1. aluminum-doped Hf₀.₅Zr₀.₅O₂, monoclinic P21/c polymorph, 18.8% cation-site substitution, 4.69% of O sites vacant as compensation, unstressed, disorder represented by a single Hf₁₃Zr₁₃Al₆O₆₁ quasirandom cell: r2SCAN+rVV10 (remark: not checked against measurements) calculated Eg (counting any defect levels) 4.32 eV
2. wz-AlN with a cation-site Sc concentration of 20.8%, zero stress, single Al₃₈Sc₁₀N₄₈ SQS, lowest-energy unconstrained switching path found, 48 f.u. reversed: HSE06 on r2SCAN+rVV10 geometries calculated Eg (at the transition state) 4.49 eV
3. polar orthorhombic Hf₀.₅Zr₀.₅O₂ (space group 29) with cation-site Gd at 6.25% and compensating O vacancies on 1.56% of the O sublattice, (001) epitaxial film, biaxial strain of 0%, alloy modelled by one Hf₁₅Zr₁₅Gd₂O₆₃ SQS, spatially uniform switching by oxygen transit through the metal planes, via Pbcm: HSE06 on r2SCAN+rVV10 geometries (remark: 4f levels left out) calculated Eg (at the transition state) 4.90 eV
4. tetragonal (P42/nmc) HfO2 with Mg on 6.25% of the cation sites and compensating vacancies on 3.12% of the O sites, clamped to the polar phase's (001) plane at 0% biaxial strain, in its own lowest orientation, one quasi-random Hf30Mg2O62 cell: LDA (remark: not checked against measurements; the tetragonal cell is distorted, and is tetragonal only on average) calculated Eg (counting any defect levels) 4.22 eV
5. the 180° domain wall on (010) in polar orthorhombic (Pca21) ZrO2, with the tetragonal pattern reversed and the polar layers shifted by half a cell, at +1% biaxial strain across the polar axis: r2SCAN+rVV10 (remark: not checked against measurements) calculated Eg (of a single domain, on the supercell's k-mesh) 4.39 eV, calculated Eg (with the walls, on the supercell's k-mesh) 4.21 eV, valence band maximum relative to that of a single domain 0.07 eV, ΔE_CBM (vs. single domain) -0.12 eV
6. wurtzite AlN with In on 25% of the cation sites, stress-free, one quasi-random Al36In12N48 cell: LDA (remark: the same calculation in HSE06 missed its lab check) calculated Eg (counting any defect levels) 2.59 eV
7. polar orthorhombic ZrO₂ (space group 29) with cation-site Sm at 18.8% and compensating O vacancies on 4.69% of the O sublattice, unstressed, disorder represented by a single Zr₂₆Sm₆O₆₁ quasirandom cell: r2SCAN (remark: not checked against measurements; the polar phase is strongly distorted; 4f levels left out) calculated Eg (counting any defect levels) 4.04 eV
8. wz-AlN with a cation-site In concentration of 16.7%, (0001) film, biaxial strain ε = 0%, one quasi-random cation arrangement in an Al₄₀In₈N₄₈ cell: LDA (remark: the same calculation in HSE06 missed its lab check) calculated Eg (counting any defect levels) 3.05 eV
9. Mg-substituted ZnO in the layered hexagonal phase, kept flat, with Mg at 16.7% cation-site occupancy, epitaxially strained to the (0001) plane of the wurtzite phase at 0% biaxial strain, single Zn₄₀Mg₈O₄₈ SQS: HSE06 on r2SCAN+rVV10 geometries (remark: this method missed its lab check) calculated Eg (counting any defect levels) 3.30 eV
10. Ti-alloyed polar Pca2₁ Hf₀.₅Zr₀.₅O₂ with Ti on 6.25% of cation sites, (111) thin film, in-plane biaxial strain +1%, one Hf₁₅Zr₁₅Ti₂O₆₄ quasirandom supercell, homogeneous ferroelectric switching along the polar/spacer layer-exchange path: HSE06 on r2SCAN+rVV10 geometries (remark: another path to the same state is lower) calculated Eg (at the transition state) 5.13 eV
11. vacancy-compensated Sr-doped ZrO₂ in the antipolar Pbca structure, 3.12% Sr on cation sites, 1.56% V_O on O sites, coherent with the (111) plane of the polar phase at +2% biaxial strain, in its own most stable orientation, one SQS supercell (Zr₃₁SrO₆₃): r2SCAN+rVV10 (remark: not checked against measurements) calculated Eg (counting any defect levels) 4.15 eV
12. charge-compensated Ni-doped tetragonal ZrO₂ (P42/nmc) with Ni on 6.25% of cation sites and vacancies on 3.12% of O sites, unstressed, disorder represented by a single Zr₃₀Ni₂O₆₂ quasirandom cell: r2SCAN (remark: not checked against measurements) calculated Eg (counting any defect levels) 2.85 eV
13. charge-compensated Ba-doped tetragonal Hf₀.₅Zr₀.₅O₂ (P42/nmc) with Ba on 3.12% of cation sites and vacancies on 1.56% of O sites, coherent with the (001) plane of the polar phase at +3% biaxial strain, in its own most stable orientation, one SQS supercell (Zr₁₆Hf₁₅BaO₆₃): HSE06 on r2SCAN+rVV10 geometries (remark: not checked against measurements; the tetragonal cell is distorted, and is tetragonal only on average) calculated Eg (counting any defect levels) 5.69 eV
14. layered hexagonal (held flat) Al0.67Sc0.33N with La on 16.7% of the cation sites, clamped to the wurtzite phase's (0001) plane at +3% biaxial strain, one quasi-random Al24Sc16La8N48 cell: HSE06 on r2SCAN+rVV10 geometries (remark: this method missed its lab check) calculated Eg (counting any defect levels) 2.02 eV
15. brookite TiO2 with 2 Zn for Ti and 2 O vacancies in 8 formula units, lowest arrangement found, stress-free, space group P21: HSE06 on r2SCAN+rVV10 geometries (remark: not checked against measurements; the brookite cell's phonons weren't tested) calculated Eg 4.31 eV
16. zinc blende ZnO with Li on 8.33% of the cation sites and Ga on 8.33% of the cation sites, stress-free, one quasi-random Zn40Li4Ga4O48 cell: PBEsol (remark: the same calculation in HSE06 missed its lab check) calculated Eg (counting any defect levels) 0.73 eV